{"compound": "MgCo3B2", "space_group": "P6422", "method": "r2SCAN meta-GGA", "EFG tensor eigenvalue V_zz for Mg [×10²¹ V/m²]": -1.64, "Mg quadrupolar asymmetry parameter η_Q": 0.27, "size of the Mg NMR quadrupolar coupling C_Q [MHz]": 7.87, "highest nuclear quadrupole resonance frequency of magnesium [MHz]": 2.33, "EFG tensor eigenvalue V_zz for B [×10²¹ V/m²]": -0.81, "B quadrupolar asymmetry parameter η_Q": 0.63}